DFT results

| crystal | system | method | remark | shortest Hf–O bond length [angstrom] | maximum Hf–O bond length [angstrom] | substrate–adsorbate bond distance d(Hf–N) [angstrom] |
|---|---|---|---|---|---|---|
| hydroxylated (-111) face of monoclinic-phase HfO2 bearing 2.3 terminal and 2.3 bridging OH groups per square nanometer | surface Hf atom (bonded to 6 O, and to N of the adsorbate; 1.8 Å below the adsorbate-free surface's top heavy atom; one of 2 alike) beside the adsorbed product of the step O-Hf(NMe2)3* + O3 → O-Hf(NMe2)2(NMeCH2-OOOH)* (earlier: Hf(NMe2)4 binds at O-H and loses NMe2 as HNMe2), surface concentration Γ = 0.76 nm⁻² | r2SCAN+rVV10 | the product may have lower forms | 2.08 | 2.27 | 2.41 |